Simulation summary

With r2SCAN, we obtain for M-GdNbO4 a heat of formation of -3.4 eV atom⁻¹. Calculations on alpha-FeB2O4 with r2SCAN+U yield a heat of formation of -2.3 eV atom⁻¹. With r2SCAN+U, we obtain for Ba8Co8O23 (space group #1) a heat of formation of -2.0 eV atom⁻¹. In experiments on WB (α, tetragonal Bg α-MoB-type, I41/amd), the formation enthalpy is -63 kJ/mol (298 K). With r2SCAN, we obtain for WB (space group #141) a heat of formation of 0.8 eV atom⁻¹.